Calculated properties

silicon-I, B at a substitutional site next to interstitial Si (B_Si–Siᵢ), total magnetic moment 0 μB for q = +1 and 1 μB for q = 0 | r2SCAN + one-dimensional multiphonon theory with HSE06 coupling (remark: one charge is never the lowest (negative U); from an extrapolated curve; other routes probably dominate; such values missed their lab check badly, and real capture can be far faster) | electron capture cross section by direct multiphonon emission at 300 K for the defect in charge state +1 4.4e-16 cm²
monoclinic HfO2 (P21/c), Sr on Hf's site next to a vacancy of O, on the O site with 3 Hf neighbours at a mean 2.08 Å, net spin 1 μB at charge +1 and 0 μB at charge 0 | HSE06 + one-dimensional multiphonon theory (remark: one charge is never the lowest (negative U); the host also self-traps holes; from an extrapolated curve; such values missed their lab check badly, and real capture can be far faster) | σp (direct multiphonon, 300 K, q = 0) 2e-15 cm² | σp (direct multiphonon, 150 K, q = 0) 6.8e-16 cm² | σp (direct multiphonon, 450 K, q = 0) 3.4e-15 cm² | Cp (300 K, direct multiphonon capture, defect charge q = 0 before capture) 1.3e-08 cm³/s | Ea of the hole-capture cross-section σp(T) around 300 K (initial charge state q = 0) 0.04 eV